{"formula": "C13H10BrNO", "sg": "P21", "xc": "r2SCAN+rVV10", "E_hull [meV per atom]": 253, "cohesive energy of the solid [eV atom⁻¹]": 5.16, "density [g/cc]": 1.76}
{"formula": "ZrRhAl", "sg": "Pnma", "xc": "DFT (r2SCAN)", "perceptual lightness L*": 78, "colour parameter a*": 2, "CIELAB b*": 2, "C* value in CIELAB color space": 3}
{"formula": "Tl3OsBr2Cl6", "sg": "C2/m", "xc": "r2SCAN+rVV10", "average volume per atom [Å^3/atom]": 29.7}
{"formula": "CmAtO5", "sg": "C2/c", "xc": "DFT (r2SCAN)", "remark": "One compound that might be among its lowest competing phases, CmAt3O9 (structure by analogy, space group P2_1/c, with 52 atoms in its primitive cell), went uncalculated, so the energy above the hull may be too low", "E_hull [meV per atom]": 140}
{"formula": "MgRhIr2B", "sg": "P4/mmm", "xc": "DFT (r2SCAN)", "perceptual lightness L*": 79, "colour parameter a*": -2, "CIELAB b*": 0.00, "C* value in CIELAB color space": 2}
{"formula": "Cr5Rh6Pd", "sg": "Immm", "xc": "DFT (r2SCAN)", "per-atom electron population of the occupied Cr(3d) states": 4.9, "occupied Cr 3d band centre relative to EF [eV]": -1.96, "per-atom electron population of the occupied Rh(4d) states": 8.3, "occupied Rh 4d band centre relative to EF [eV]": -2.77, "per-atom electron population of the occupied Pd(4d) states": 9.2, "occupied Pd 4d band centre relative to EF [eV]": -3.57}
{"formula": "WBr3Cl", "sg": "P-1", "xc": "hybrid DFT (HSE06)", "max abs(m) in W atomic spheres [μB]": 1.26}
{"formula": "RhPd7Pt4", "sg": "P-3m1", "xc": "DFT (r2SCAN)", "spontaneous magnetization [T]": 0.30, "P(EF) [%]": -25}